Calculated properties

Crystal	Method	Cu Hirshfeld charge (first reactant) [e]	r(Cl-H) for the reacting bond of reactant 2 [angstrom]	Cl–H Mayer bond order in the second reactant (reacting bond)	q_Hirshfeld(Cl) in reactant 2 [e]
gas-phase oxidative addition CuCp + HCl → CuHCpCl	ωB97X-D3(BJ)	0.42	1.28	0.99	-0.13